[HSE06 on r2SCAN geometries] amorphous InGaZnO4 of low density (5.53 g/cm³), O atom (bonded to 1 Ga and 3 Zn; 3.66 Å from the defect) at an O vacancy holding two H (charge 0; as two H on metals; the missing O was bonded to 1 Ga and 2 Zn; nearest metals Zn at 1.7 Å, Ga at 2.2 Å, Zn at 2.6 Å, Zn at 3.3 Å and Ga at 3.7 Å) (remark: such values missed their lab check; a learned potential made the glass; includes a lasting rearrangement of the glass): ¹⁷O quadrupolar coupling constant C_Q = 2.27 MHz